Crystal; Symmetry; Functional; Result
C4H12Cl2CuN20; P4nc; LDA; max. atomic spin moment m_s 0.580 Bohr magnetons
orthorhombic Mn4 Ti1 V3; Fmmm, #69; PET-OMat-S (machine-learned potential); mean atomic volume 12.2 Å³ per atom